First-principles data

One impact of a neutral 25 eV Ar atom on Cl-terminated Si(100)-(2×1) (one Cl per dimer atom) (at normal incidence onto a 0 K slab, aimed 0.1 Å from the highest Si, flight line 0.75 Å from Cl (height 1.9 Å above the top) and 0.10 Å from Si (at the top)) was studied in RPBE on r2SCAN geometries (remark: not checked against measurements; a longer run might end differently; one trajectory, not a mean; too near zero to tell its sign), where its lasting energy change (of the relaxed slab and whatever left it, at rest, over the untouched slab and the free projectile) equals 0.11 eV.